Ag1 Al3 As2 Te2 (P-4m2), (001) slab by RPBE => H adsorption energy (RPBE) 1.29 eV
Eu4 In2 N1 (I4_1/amd), (112) slab by DFT (r2SCAN) => work function 2.45 eV